Calculated properties

formula  space group  case  method  remark  result
fluorite calcium fluoride  -  +0.5% uniaxial strain along [001]  PBEsol+D3(BJ)  -  strain energy per atom 0.139 meV per atom; uniaxial stress (tension positive) 0.734 GPa
hcp Cd  P63/mmc  +1.6% uniaxial strain along [0001]  PBEsol  doubtful: the k-mesh, or the interpolation on it, may be too coarse  strain energy per atom 1.386 meV per atom; uniaxial stress (tension positive) 1.335 GPa
cubic BAs  F-43m  +0.75% biaxial strain in the (001) plane  PBE  -  strain energy per atom 1.427 meV per atom; average in-plane stress (tensile positive) 2.155 GPa
hexagonal molybdenum phosphide  -  +1.6% uniaxial strain along [0001], other dimensions held  PET-OMAD-S (machine-learned potential)  -  strain energy per atom 4.704 meV per atom; uniaxial stress (tension positive) 6.568 GPa